MnNiIrGa (#119)
functional: r2SCAN
ε′(633 nm): 2.7
dielectric loss factor ε″ at 633 nm wavelength: 37

Chevrel-phase TlMo₆Se₈
functional: r2SCAN
remark: metallic, and in good metals electrons carry most of the heat
Pugh's ratio B/G: 2.34
vl: 3.16 km s⁻¹
transverse sound velocity: 1.65 km s⁻¹
average speed of sound: 1.84 km s⁻¹
Debye temperature TD: 195 K
minimum lattice thermal conductivity: 0.45 W/m·K